Computed values

Q: What does r²SCAN + dilute-defect thermodynamics give for iridium monosilicide (IrSi) in Pnma, No. 62 (0.2 atomic percent excess silicon) (remark: this method missed its lab check on diffusion in compounds; the perfect crystal would probably distort at 0 K; the crystal distorts easily, so it may depend on the cell; may not be converged with the cell's size)?
A: The apparent activation energy of b-axis diffusion at 300 °C, Si vacancy mechanism, formation plus migration is 4.76 eV, the effective activation energy for diffusion along b via the Ir antisite-vacancy pair at 300 °C (formation + migration) is 9.00 eV, the apparent activation energy for b-axis diffusion at 300 °C, Ir interstitial mechanism, formation plus migration is 5.43 eV and the apparent activation energy for b-axis diffusion at 300 °C, Si interstitial mechanism, formation plus migration is 2.02 eV.

Q: What does r²SCAN + dilute-defect thermodynamics give for niobium disilicide (NbSi2) in P6222, No. 180 (0.2 atomic percent excess silicon) (remark: this method missed its lab check on diffusion in compounds)?
A: The Q_eff(V_Si, ⟂ c, 300 °C) = E_f + E_m is 3.99 eV and the effective activation energy for Si interstitial-mediated diffusion in the basal plane at 300 °C (formation + migration) is 2.64 eV.